Computed values

Ni3Pd2(10-11) surface [R-3m, rhombohedral], a half-occupied layer of Ni termination above Pd, Ni and Ni; r2SCAN meta-GGA; work function Φ: 4.68 eV
MnRhAs2(010) surface [Pmc2_1, orthorhombic], As termination above Rh; r2SCAN meta-GGA; work function Φ: 4.81 eV
GdTl3(100) surface [Pm-3m, cubic], 2 Tl termination above GdTl; r2SCAN meta-GGA; work function Φ: 4.05 eV
Ca3Zn9Al2(011) surface [Immm, orthorhombic], Zn termination above CaZnAl; r2SCAN meta-GGA; work function Φ: 3.57 eV
Y4As2TeSe(10-1) surface [P2/m, monoclinic], Y termination above AsSe; r2SCAN+rVV10; work function Φ: 2.80 eV
Sr6Nb7O21(10-11) surface [R-3, rhombohedral], O termination above NbO2; r2SCAN meta-GGA; work function Φ: 2.88 eV
Sb8Te9(0001) surface [R-3m, rhombohedral], Te termination above Sb, Te, Sb, Te and Sb; r2SCAN+rVV10; work function Φ: 4.42 eV
Mn2FeGe3 [Cmmm], (010) surface, ending in FeGe over Ge; r2SCAN meta-GGA; work function Φ: 4.54 eV
Sc4P3S(010) surface [Cmmm, orthorhombic], Sc2PS termination above Sc2P2; r2SCAN meta-GGA; work function Φ: 3.31 eV
ZrOsAs [P-62m], (0001) surface, ending in Zr3As over Os3As2; r2SCAN meta-GGA; work function Φ: 4.03 eV
SrNiC2(100) surface [Amm2, orthorhombic], a half-occupied layer of Sr termination above NiC2; r2SCAN meta-GGA; work function Φ: 2.16 eV
Ba7Al4Ge9(131) surface [Fmm2, orthorhombic], Ge termination above Ba, Ge and Ba; r2SCAN meta-GGA; work function Φ: 2.94 eV
Sc6Al2O(111) surface [Fm-3m, cubic], Sc3Al termination above Sc3Al; r2SCAN meta-GGA; work function Φ: 3.68 eV
La5ZnTe4(110) surface [I4/m, tetragonal], LaTe termination above Te; r2SCAN+rVV10; work function Φ: 3.03 eV
NiPdGe(101) surface [P4/nmm, tetragonal], Pd termination above Ni; r2SCAN meta-GGA; work function Φ: 4.68 eV
MgAgAu4 [C2/m], (110) surface, ending in Au over Mg; r2SCAN meta-GGA; work function Φ: 4.39 eV
Ti5NbSb2(110) surface [P-4m2, tetragonal], 2 Ti termination above TiNb; r2SCAN meta-GGA; work function Φ: 3.42 eV
Ti8S3(20-1) surface [C2/m, monoclinic], TiS termination above Ti; r2SCAN meta-GGA; work function Φ: 3.70 eV
TiW2AlC2(0001) surface [P6_3/mmc, hexagonal], W termination above C; r2SCAN meta-GGA; work function Φ: 5.02 eV
ErNiGa [Pnma], (101) surface, ending in Er over ErNi; r2SCAN meta-GGA; work function Φ: 3.15 eV
La3Al4Ge6 [P-3m1], (10-10) surface, ending in AlGe2 (out of Al2Ge3) over AlGe2 (out of Al2Ge3) and 3 La; r2SCAN meta-GGA; work function Φ: 4.45 eV
MgP2(100) surface [P4_32_12, tetragonal], 2 P termination above Mg; r2SCAN meta-GGA; work function Φ: 4.31 eV
Ba2Sr3InAl5(0001) surface [P-6m2, hexagonal], SrIn termination above Ba; r2SCAN meta-GGA; work function Φ: 2.94 eV
C15 GdIr2(100) surface, a half-occupied layer of Ir termination above Gd; r2SCAN meta-GGA; work function Φ: 3.84 eV